Calculated properties

PBE0-D3(BJ) predicts that the gas-phase reaction MoCl(OH)4 → MoCl(OH)3 + OH (remark: not checked against measurements) has a bond dissociation enthalpy (BDE) at 298 K of 299.7 kJ/mol and a ΔS(298 K, 1 bar) for the reaction of 156 J/(mol K).

r2SCAN-D4//PBE0-D3(BJ) gives the gas-phase reaction SnH3Et → SnH3 + Et a bond dissociation enthalpy (BDE) at 298 K of 240.7 kJ/mol.

r2SCAN-D4//PBE0-D3(BJ) predicts that the gas-phase reaction Li(mmp) → Li + mmp (mmp: 1-methoxy-2-methyl-2-propoxo) (remark: not checked against measurements) has a bond dissociation enthalpy (BDE) at 298 K of 384.7 kJ/mol.

CCSD(T)//PBE0-D3(BJ) gives the gas-phase reaction B(iPr)Cl2 → BCl2 + iPr (remark: not checked against measurements) a bond dissociation enthalpy (BDE) at 298 K of 414.2 kJ/mol.

CCSD(T)//PBE0-D3(BJ) predicts that the gas-phase reaction Ti(MeCp)Cl3 → Ti(MeCp)Cl2 + Cl has a bond dissociation enthalpy (BDE) at 298 K of 357.8 kJ/mol.

ωB97M-V//PBE0-D3(BJ) gives the gas-phase reaction Mo(NtBu)2(OEt)2 → Mo(NtBu)2(OEt) + OEt (remark: not checked against measurements) a bond dissociation enthalpy (BDE) at 298 K of 370.9 kJ/mol, a reaction free energy at 298 K and 1 bar of 306 kJ/mol, a reaction free energy at 500 K and 1 bar of 259 kJ/mol and a reaction free energy at 700 K and 1 bar of 213 kJ/mol.

ωB97M-V//PBE0-D3(BJ) predicts that the gas-phase reaction CoH(CO)4 → CoH(CO)3 + CO (remark: this method missed its lab check; unsure, as CCSD(T) disagrees) has a bond dissociation enthalpy (BDE) at 298 K of 132.4 kJ/mol, a reaction free energy at 298 K and 1 bar of 83 kJ/mol, a reaction free energy at 500 K and 1 bar of 49 kJ/mol and a reaction free energy at 700 K and 1 bar of 16 kJ/mol.

PBE0-D3(BJ) predicts that the gas-phase reaction Ti(NH2)(NMe2)3 → Ti(NMe2)3 + NH2 (remark: not checked against measurements) has a bond dissociation enthalpy (BDE) at 298 K of 363.9 kJ/mol and a ΔS(298 K, 1 bar) for the reaction of 148 J/(mol K).

PBE0-D3(BJ) gives the gas-phase reaction Pt(guan)2 → Pt(guan) + guan (guan: N,N'-diisopropyl-2-dimethylamidoguanidinato) (remark: not checked against measurements) a bond dissociation enthalpy (BDE) at 298 K of 451.0 kJ/mol and a ΔS(298 K, 1 bar) for the reaction of 253 J/(mol K).

r2SCAN-D4//PBE0-D3(BJ) predicts that the gas-phase reaction Ir(thd)(C2H4)2 → Ir(C2H4)2 + thd (thd: 2,2,6,6-tetramethyl-3,5-heptanedionato) (remark: not checked against measurements) has a bond dissociation enthalpy (BDE) at 298 K of 377.1 kJ/mol.

ωB97M-V//PBE0-D3(BJ) predicts that the gas-phase reaction MoO2F2 → MoOF2 + O (remark: not checked against measurements) has a bond dissociation enthalpy (BDE) at 298 K of 593.0 kJ/mol, a reaction free energy at 298 K and 1 bar of 545 kJ/mol, a reaction free energy at 500 K and 1 bar of 512 kJ/mol and a reaction free energy at 700 K and 1 bar of 480 kJ/mol.

ωB97M-V//PBE0-D3(BJ) predicts that the gas-phase reaction SiMe3(nPr) → SiMe3 + nPr has a bond dissociation enthalpy (BDE) at 298 K of 378.8 kJ/mol, a reaction free energy at 298 K and 1 bar of 322 kJ/mol, a reaction free energy at 500 K and 1 bar of 282 kJ/mol and a reaction free energy at 700 K and 1 bar of 242 kJ/mol.

ωB97M(2)//PBE0-D3(BJ) gives the gas-phase reaction ZnCl(NEt2) → Zn(NEt2) + Cl a bond dissociation enthalpy (BDE) at 298 K of 453.6 kJ/mol.

ωB97M-V//PBE0-D3(BJ) gives the gas-phase reaction Zr(OMe)4(PMe3) → Zr(OMe)4 + PMe3 (remark: not checked against measurements) a bond dissociation enthalpy (BDE) at 298 K of 42.2 kJ/mol, a reaction free energy at 298 K and 1 bar of 1 kJ/mol, a reaction free energy at 500 K and 1 bar of -30 kJ/mol and a reaction free energy at 700 K and 1 bar of -61 kJ/mol.

PBE0-D3(BJ) gives the gas-phase reaction InH3(NHMe2) → InH3 + HNMe2 (remark: this method missed its lab check) a bond dissociation enthalpy (BDE) at 298 K of 86.9 kJ/mol and a ΔS(298 K, 1 bar) for the reaction of 137 J/(mol K).

ωB97M(2)//PBE0-D3(BJ) predicts that the gas-phase reaction Ru(PhEt)(cod) → Ru(PhEt) + cod (PhEt: ethylbenzene, cod: 1,5-cyclooctadiene) (remark: not checked against measurements; far from the other functionals) has a bond dissociation enthalpy (BDE) at 298 K of 414.8 kJ/mol.